DFT results

formula; symmetry; case; method; remark; result
Cr1 N1 Ti2; R3m; -; DFT (PBEsol); -; "density of states within about 0.2 eV of the Fermi level 0.836 states/eV per atom; mean Fermi velocity 2.426 10⁵ m/s; spin polarisation near the Fermi level 2.50 %; largest spin moment on one atom 2.062 μB"
Cd6 S3 Se1 Te2; Cm; -; PET-MAD-S 1.6 (machine-learned potential); without LO-TO splitting; top optical phonon 271 cm⁻¹
Cl6 Cu1 Ni1 Rb2; P-3m1; -; DFT-LDA; doubtful; volume 22 Å³ per atom
Al1 P1 S1 Se3; P1; -; DFT (r2SCAN); -; mean electron mass 0.71 electron masses
Cu3 Pt2; I4/mmm; -; EAM (force field); doubtful: it relaxed to a cell whose proportions differ from the given one's by over 8%; "elastic constant C44 79.33 GPa; Poisson's ratio (Hill average) 0.367; longitudinal speed of sound in a polycrystal 3.880 km/s; transverse speed of sound in a polycrystal 1.780 km/s; elastic Debye temperature 257.6 K"
Ge2 Mn2 Yb1; I4/mmm; -; MS-B86bl; not the ground state; energy of formation -0.5 eV per atom
TaNbCN; R-3m; -; TPSS; -; computed band gap 0.0 eV
F6 Ti1 Zn1; P-31c; -; hybrid DFT (HSE06); -; computed smallest direct gap 6.528 eV
In2 La2 S5 Se1; Cm; -; B1WC; -; computed smallest direct gap 1.266 eV
Hf1 Mg2 Pb1; P4/mmm; -; HISS; -; "density of states within about 0.2 eV of the Fermi level 0.334 states/eV per atom; mean Fermi velocity 7.601 10⁵ m/s"
Cu4 Ni3 Ru1; Cmm2; +1.12% shear strain between [010] and [100]; DFT (r2SCAN); -; net moment 0.4 μB per atom
CrAl3; I4/mmm; -; DFT (PBEsol); -; volume 14 Å³ per atom